Calculated properties

formula & space group & case & method & migration barrier [eV] \\
\hline
AgHgSI & No. 51 & Ag vacancy hopping, ion charge: 1, path: the easiest & HSE06 on a learned potential's paths & 0.23 \\
chalcopyrite-type zinc germanium phosphide & - & Zn_i diffusion, ion charge: 2, path: the easiest & HSE06 on a learned potential's paths & 0.40 \\